DFT results

[r2SCAN+rVV10] one N2 molecule on free-standing monolayer H-phase MoS2 with a hole of one hexagonal ring (three Mo and three S columns), chemisorbed (remark: one such state, which may not be the lowest): displacement of the most displaced sheet atom = 0.13 Å, magnetic moment from the integrated net spin density = 0.00 μ_B, m_opp,max within the PAW sphere = 0.66 μ_B, largest magnitude among the atomic moments, PAW sphere = 0.66 μ_B